Crystal & Space group & System & Method & Remark & Result \\
\hline
hexagonal graphite (carbon) & - & neutral $\mathrm{v_{C}}$ (site 1 of 2), 48-atom supercell & SCC-DFTB+LJ (tight binding) & doubtful: the moment doesn't fit the electron count, so bands are partly filled on this k-mesh & net spin magnetisation per cell 2.123 μB; highest spin moment of any atom 0.514 μB \\
Ga$_{2}$AlAs$_{2}$Sb & P3m1 & $\mathrm{Mg_{Ga}}$ (next to 1 As and 3 Sb), 1-in-8 replacement & GGA-PBE & doubtful: the moment doesn't fit the electron count, so bands are partly filled on this k-mesh & net spin magnetisation per cell 0.662 μB; highest spin moment of any atom 0.073 μB \\
InGa$_{7}$As$_{8}$ & P1 & neutral $\mathrm{v_{Ga}}$ (site 3 of 7), 32-atom supercell & PBEsol+D3 & doubtful & net spin magnetisation per cell 0.300 μB; highest spin moment of any atom 0.088 μB \\
GeSi$_{2}$O$_{6}$ & C2 & $\mathrm{H_{O}}$ (site 2 of 3), 16.7% H-doped & r²SCAN & - & net spin magnetisation per cell 1 μB; highest spin moment of any atom 0.224 μB \\
RbCuO & I4/mmm & $\mathrm{N_{O}}$, 25% N-doped & RPBE & - & net spin magnetisation per cell 1 μB; highest spin moment of any atom 0.181 μB \\
cobalt monoaluminide & P4/mmm & $\mathrm{Fe_{Al}}$, -0.5% biaxial strain in the (001) plane, 1/16 doping & GGA-PBE & doubtful & net spin magnetisation per cell 6.265 μB \\
HfSnS$_{2}$Se$_{2}$ & C2 & $\mathrm{Sb_{Sn}}$, 1-in-5 replacement & GGA-PBE & - & net spin magnetisation per cell 0.992 μB; highest spin moment of any atom 0.109 μB \\
ZrSi3O8 & P3 & neutral Si vacancy (site 3 of 3), 36-atom cell & GGA-PBE & - & net spin magnetisation per cell 2 μB; highest spin moment of any atom 0.627 μB \\
Mg2GeSiO6 & R3 & In substituting for Si, 1 in 4 & r²SCAN & - & net spin magnetisation per cell 1 μB; highest spin moment of any atom 0.086 μB \\
magnesium metagermanate & C2/m & $\mathrm{In_{Ge}}$, 16.7% In-doped & GGA-PBEsol & doubtful & net spin magnetisation per cell 0.998 μB; highest spin moment of any atom 0.342 μB \\
pyrochlore yttrium hafnate & Fd-3m & $\mathrm{Bi_{Hf}}$, 1-in-8 replacement & GGA-PBEsol & - & net spin magnetisation per cell 1 μB; highest spin moment of any atom 0.176 μB \\
Pb$_{3}$ZrTi$_{2}$O$_{9}$ & Pmm2 & $\mathrm{N_{O}}$ (site 2 of 6), 5.56% N-doped & PBEsol+U & doubtful: the moment doesn't fit the electron count, so bands are partly filled on this k-mesh & net spin magnetisation per cell 0.812 μB; highest spin moment of any atom 0.511 μB \\
ZrGe$_{3}$O$_{8}$ & Pmmm & neutral $\mathrm{v_{Ge}}$ (site 3 of 3), 36-atom supercell & GGA-PBEsol & - & net spin magnetisation per cell 3.921 μB; highest spin moment of any atom 0.618 μB \\
Cd2Hg2SeTe3 & P3m1 & I substituting for Se, 1 in 4 & GGA-PBEsol & doubtful & net spin magnetisation per cell 0.463 μB; highest spin moment of any atom 0.033 μB \\
InGaAl2O6 & Cm & Zn substituting for Al (site 2 of 2), 1 in 6 & r²SCAN & - & net spin magnetisation per cell 1 μB; highest spin moment of any atom 0.178 μB \\
FeGa3 & P42/mnm & Mn substituting for Fe, 12.5% Mn & GGA-PBEsol & - & net spin magnetisation per cell 1 μB; highest spin moment of any atom 0.789 μB \\
alpha-sodium aluminum dioxide & - & neutral $\mathrm{v_{Al}}$, 52-atom supercell & GGA-PBE & - & net spin magnetisation per cell 3 μB; highest spin moment of any atom 0.345 μB \\
YGe$_{2}$NbO$_{8}$ & I-4 & $\mathrm{In_{Ge}}$ (site 1 of 2), 1-in-4 replacement & LDA & - & net spin magnetisation per cell 0.999 μB; highest spin moment of any atom 0.081 μB \\
AlGaN2 & P3m1 & neutral H interstitial, 36-atom cell & LDA & doubtful & net spin magnetisation per cell 0.926 μB \\
BaCaW$_{2}$O$_{8}$ & I-4 & $\mathrm{In_{Ca}}$, 1-in-4 replacement & GGA-PBE & - & net spin magnetisation per cell 0.999 μB; highest spin moment of any atom 0.435 μB \\
tungsten(IV) sulfide & - & $\mathrm{P_{S}}$ in a sheet, 1-in-24 replacement & GGA-PBEsol & doubtful: the moment doesn't fit the electron count, so bands are partly filled on this k-mesh & net spin magnetisation per cell 0.507 μB; highest spin moment of any atom 0.062 μB \\
potassium tetrafluoroaurate(III) & I4/mcm & $\mathrm{Se_{F}}$, 1-in-16 replacement & GGA-PBE & - & net spin magnetisation per cell 1 μB; highest spin moment of any atom 0.415 μB \\
layered hexagonal aluminium nitride & - & $\mathrm{C_{N}}$, 1-in-24 replacement & GGA-PBEsol & - & net spin magnetisation per cell 0.924 μB; highest spin moment of any atom 0.227 μB \\
GaAl3N4 & P3m1 & C substituting for N (site 4 of 4), under +3% of biaxial strain in the (0001) plane, 25% C & r²SCAN+D3(BJ) & doubtful: the moment doesn't fit the electron count, so bands are partly filled on this k-mesh & net spin magnetisation per cell 0.802 μB; highest spin moment of any atom 0.388 μB \\